Simulation summary

## Ta3ReS6 (P6322, No. 182)
r²SCAN results
mass per unit volume: 8.79 g cm⁻³
decomposition energy ΔEd (compound minus competing phases): 223 meV atom⁻¹
cohesive energy of the solid: 5.80 eV atom⁻¹
DOS at the Fermi level: 0.31 per eV per atom

## Na9Sm6NbO16 (P2/m)
r²SCAN results
volume per atom: 14.1 A^3/atom

## CoCrO2(OH)2 (Pmc21, No. 26)
r²SCAN+U+rVV10 results
mass per unit volume: 4.41 g cm⁻³

## Tl2ThF6 (Pccm, No. 49)
r²SCAN results
net magnetic moment μ: 0.00 μ_B/atom